Computed values

Calculations on Co1 Ni1 Pt2 (space group #65) with rVV10 (remark: doubtful: it includes the strain energy of another functional's geometry) yield a heat of formation of -0.02 eV atom⁻¹.
With PBEsol, we obtain for Hg5 S4 Te1 (space group #119) a heat of formation of -0.15 eV atom⁻¹.